{"compound": "Ba6In2ON", "space_group": "Fm-3m", "method": "r2SCAN meta-GGA", "density of electronic states g(E) within roughly 0.4 eV on either side of the Fermi level [states/eV per atom]": 0.834, "maximum zone-centre vibrational frequency of the computational cell [1/cm]": 284.6}
{"compound": "Sc2MnFeAu8", "space_group": "I4/mmm", "method": "HSEsol", "density of electronic states g(E) within roughly 0.4 eV on either side of the Fermi level [states/eV per atom]": 0.288, "spin polarisation in the vicinity of the Fermi level [%]": 2.42, "largest on-site spin moment [Bohr magnetons]": 4.489}
{"compound": "SrTaO3", "space_group": "Imma, No. 74", "method": "r2SCAN+rVV10", "density of electronic states g(E) within roughly 0.4 eV on either side of the Fermi level [states/eV per atom]": 0.233}
{"compound": "Ti4Ta4SiGe3", "space_group": "Amm2", "method": "DFT (PBEsol)", "density of electronic states g(E) within roughly 0.4 eV on either side of the Fermi level [states/eV per atom]": 0.614}
{"compound": "BaRaPdO3", "space_group": "C2/c", "method": "DFT (PBEsol)", "density of electronic states g(E) within roughly 0.4 eV on either side of the Fermi level [states/eV per atom]": 0.213, "Voigt–Reuss–Hill shear modulus [GPa]": 43.71, "modulus of elasticity (Hill average) [GPa]": 113.8, "maximum zone-centre vibrational frequency of the computational cell [1/cm]": 597.0, "νH": 0.302, "longitudinal sound speed in the polycrystalline material [km s⁻¹]": 4.355}
{"compound": "Co2AlRu3Cu2", "space_group": "I4mm, No. 107", "method": "DFT-LDA", "density of electronic states g(E) within roughly 0.4 eV on either side of the Fermi level [states/eV per atom]": 1.154, "spin polarisation in the vicinity of the Fermi level [%]": -11.24, "largest on-site spin moment [Bohr magnetons]": 0.961}
{"compound": "HfSi2GeSe8", "space_group": "Cmm2", "method": "SCAN", "density of electronic states g(E) within roughly 0.4 eV on either side of the Fermi level [states/eV per atom]": 0.361}
{"compound": "Ir2PdIn3", "space_group": "P4/mmm, No. 123", "method": "SCAN", "density of electronic states g(E) within roughly 0.4 eV on either side of the Fermi level [states/eV per atom]": 0.246}
{"compound": "Ca3HfZr2Sb6", "space_group": "Cm, No. 8", "method": "DFT-LDA", "density of electronic states g(E) within roughly 0.4 eV on either side of the Fermi level [states/eV per atom]": 0.354}
{"compound": "Fe2Sb", "space_group": "P4/nmm", "method": "DFT-LDA", "density of electronic states g(E) within roughly 0.4 eV on either side of the Fermi level [states/eV per atom]": 0.978, "spin polarisation in the vicinity of the Fermi level [%]": -27.89, "largest on-site spin moment [Bohr magnetons]": 2.433}
{"compound": "VSSe", "space_group": "P3m1", "method": "r2SCAN+D3(BJ)", "density of electronic states g(E) within roughly 0.4 eV on either side of the Fermi level [states/eV per atom]": 0.251, "spin polarisation in the vicinity of the Fermi level [%]": -25.15, "largest on-site spin moment [Bohr magnetons]": 1.048}
{"compound": "Ba2Ca2Ag3AuBi4", "space_group": "Cm", "method": "HSE06 hybrid DFT", "density of electronic states g(E) within roughly 0.4 eV on either side of the Fermi level [states/eV per atom]": 0.047}
{"compound": "Au3Ga3SSe5", "space_group": "Cm, No. 8", "method": "r2SCAN meta-GGA", "density of electronic states g(E) within roughly 0.4 eV on either side of the Fermi level [states/eV per atom]": 0.276}
{"compound": "Hf3WSe5Te3", "space_group": "P3m1", "method": "HSE06 hybrid DFT", "density of electronic states g(E) within roughly 0.4 eV on either side of the Fermi level [states/eV per atom]": 0.203}
{"compound": "HfZr5Ga3N3", "space_group": "Cm, No. 8", "method": "GAM", "density of electronic states g(E) within roughly 0.4 eV on either side of the Fermi level [states/eV per atom]": 0.377}
{"compound": "Hf4Nb4NiPd3", "space_group": "I4mm, No. 107", "method": "DFT (PBEsol)", "density of electronic states g(E) within roughly 0.4 eV on either side of the Fermi level [states/eV per atom]": 0.778, "Voigt–Reuss–Hill shear modulus [GPa]": 57.25, "modulus of elasticity (Hill average) [GPa]": 153.5, "mixing enthalpy with respect to P4/nmm HfNbPd and P4/nmm HfNbNi [meV/atom]": 8.478, "νH": 0.340, "longitudinal sound speed in the polycrystalline material [km s⁻¹]": 4.498}
{"compound": "WC-type niobium nitride", "method": "DFT (PBEsol)", "density of electronic states g(E) within roughly 0.4 eV on either side of the Fermi level [states/eV per atom]": 0.157}
{"compound": "Zr3Ti3Mn2CoPd3", "space_group": "Cmm2, No. 35", "method": "DFT (PBEsol)", "remark": "doubtful: it relaxed to a cell whose proportions differ from the given one's by over 8%", "density of electronic states g(E) within roughly 0.4 eV on either side of the Fermi level [states/eV per atom]": 0.904, "Voigt–Reuss–Hill shear modulus [GPa]": 42.86, "modulus of elasticity (Hill average) [GPa]": 118.5, "maximum zone-centre vibrational frequency of the computational cell [1/cm]": 287.3, "mixing enthalpy with respect to P4mm ZrTiCoPd and P4mm ZrTiMnPd [meV/atom]": 8.617, "νH": 0.382}
{"compound": "Bi4Te3O4", "space_group": "Amm2, No. 38", "method": "optB86b-vdW", "density of electronic states g(E) within roughly 0.4 eV on either side of the Fermi level [states/eV per atom]": 0.189}
{"compound": "Sc4HfTiCo6", "space_group": "I4/mmm, No. 139", "method": "r2SCAN+rVV10", "remark": "doubtful", "density of electronic states g(E) within roughly 0.4 eV on either side of the Fermi level [states/eV per atom]": 0.385, "spin polarisation in the vicinity of the Fermi level [%]": 41.38, "largest on-site spin moment [Bohr magnetons]": 1.180}
{"compound": "PtPd2Zn", "space_group": "Pmmm, No. 47", "system": "constrained to the PtPd2Al lattice", "method": "HSE06 hybrid DFT", "density of electronic states g(E) within roughly 0.4 eV on either side of the Fermi level [states/eV per atom]": 0.624}
{"compound": "Ti10CdIn", "space_group": "C2/m, No. 12", "method": "HSE12", "density of electronic states g(E) within roughly 0.4 eV on either side of the Fermi level [states/eV per atom]": 0.605}
{"compound": "Sr2MnO3", "space_group": "Immm, No. 71", "method": "HSE06 hybrid DFT", "density of electronic states g(E) within roughly 0.4 eV on either side of the Fermi level [states/eV per atom]": 0.088, "spin polarisation in the vicinity of the Fermi level [%]": 6.21, "largest on-site spin moment [Bohr magnetons]": 3.307}
{"compound": "V2B", "space_group": "I4/mcm", "method": "DFT-LDA", "density of electronic states g(E) within roughly 0.4 eV on either side of the Fermi level [states/eV per atom]": 0.583}
{"compound": "HfZr3Zn2N2", "space_group": "Cm, No. 8", "method": "BEEF-vdW", "density of electronic states g(E) within roughly 0.4 eV on either side of the Fermi level [states/eV per atom]": 0.466}
{"compound": "TiTa2AlC2", "space_group": "P63/mmc, No. 194", "system": "constrained to the TiMo2AlC2 lattice", "method": "LAK", "density of electronic states g(E) within roughly 0.4 eV on either side of the Fermi level [states/eV per atom]": 0.246}
{"compound": "SrAl2PtPb", "space_group": "Fmm2", "method": "DFT-LDA", "density of electronic states g(E) within roughly 0.4 eV on either side of the Fermi level [states/eV per atom]": 0.338}
{"compound": "HfScPdAu3", "space_group": "Imm2, No. 44", "method": "HISS", "density of electronic states g(E) within roughly 0.4 eV on either side of the Fermi level [states/eV per atom]": 0.248, "mixing enthalpy with respect to P4mm Sc2PdAu3 and P4mm Hf2PdAu3 [meV/atom]": -26.79}
{"compound": "PdPtNi2GeSi", "space_group": "P4mm, No. 99", "method": "HSE06 hybrid DFT", "density of electronic states g(E) within roughly 0.4 eV on either side of the Fermi level [states/eV per atom]": 0.126, "maximum zone-centre vibrational frequency of the computational cell [1/cm]": 415.3, "mixing enthalpy with respect to P4mm Pt2Ni2GeSi and P4mm Pd2Ni2GeSi [meV/atom]": -11.96}
{"compound": "NbVAl", "space_group": "Imma, No. 74", "method": "r2SCAN+SOC", "density of electronic states g(E) within roughly 0.4 eV on either side of the Fermi level [states/eV per atom]": 0.828}
{"compound": "Co4Ni4AsP3", "space_group": "I4mm, No. 107", "method": "DFT (PBEsol)", "remark": "doubtful: the average over energy may be far from the value at the Fermi level itself, and can even change the other way", "density of electronic states g(E) within roughly 0.4 eV on either side of the Fermi level [states/eV per atom]": 0.397}
{"compound": "MgMoS4", "space_group": "P2/c, No. 13", "method": "SCAN", "density of electronic states g(E) within roughly 0.4 eV on either side of the Fermi level [states/eV per atom]": 0.194}